orthorhombic rubidium sodium gold bromide RbNaAuBr4 (Pmmm) was studied in MACE-MPA-0 (machine-learned potential), where its formation energy per atom equals -1.2 eV per atom.
monoclinic Ag2ZnSiSSe3 (Cm) ((001) in-plane biaxial strain of -2.4%) was studied in B3LYP, where its computed lowest direct bandgap equals 2.313 eV.
tetragonal sodium cadmium gallium oxide NaCd2GaO4 (I-42m) was studied in DFT (PBEsol), where its elastic Debye temperature θ_D equals 270.2 K.
Within rVV10, triclinic C9H5N (P-1) (2 GPa) is found to have a hole conductivity effective mass (directional harmonic mean) of 2.395 m_0.
cubic TiLaO3 was studied in SCAN, where its electronic DOS in a window of about ±0.2 eV centered on the Fermi energy equals 0.412 states/eV per atom.
monoclinic LuScGe2O7 (C2) was studied in DFT-LDA (remark: doubtful: it includes the strain energy of another functional's geometry), where its formation energy per atom equals -2.9 eV per atom.
Within rVV10, Cu2ZrO3 (P21/m) is found to have a cell volume per atom of 13 Å3/atom.
Within r²SCAN+SOC, orthorhombic scandium hafnium gold silicide ScHfAu4Si2 (Amm2) is found to have a computed energy band gap of 0.0 eV.
tetragonal Fe-Al-Sn compound FeAlSn (I4mm) was studied in r2SCAN meta-GGA, where its density ρ equals 7.224 g/cc, its average nearest-neighbor distance ⟨d_NN⟩ equals 2.618 Å, its length of lattice vector a equals 3.298 Å, its lattice constant c equals 8.516 Å and its ⟨d⟩ from the Sn site to its 10 NNs equals 2.781 Å.
Within r2SCAN meta-GGA, tetragonal Cs2TeCl2Br4 (I4/mmm) is found to have a hole conductivity effective mass (directional harmonic mean) of 1.447 m_0.
Within LAK, rhombohedral hafnium platinum nickel silicide Hf2PtNiSi2 (R3m) is found to have a hole conductivity effective mass (directional harmonic mean) of 0.585 m_0.
Within SG4, orthorhombic titanium tantalum carbide TiTa2C (Cmmm) is found to have a formation energy per atom of -0.4 eV per atom.
trigonal Ga5Al3TeSe7 (P3m1) ((0001) in-plane biaxial strain of -1.5%) was studied in DFT-LDA, where its computed energy band gap equals 0.3 eV.
Within vdW-DF-C09, rhombohedral silver aluminum sulfide (AgAlS2) (R3m) (remark: doubtful: it includes the strain energy of another functional's geometry) is found to have a formation energy per atom of -0.9 eV per atom.
tetragonal Zr-Pd-In compound Zr4Pd5In (P4/mmm) was studied in DFT (PBEsol), where its elastic stiffness constant C33 equals 136.9 GPa, its elastic stiffness constant C44 equals 37.48 GPa and its polycrystalline Poisson's ratio ν (Hill average) equals 0.433.
Within PET-OMat-S (machine-learned potential), orthorhombic Co-Ir-Ag compound CoIrAg14 (Cmmm) is found to have a minimum optical phonon frequency ω_min at the Γ point (imaginary modes negative) of 61.71 1/cm.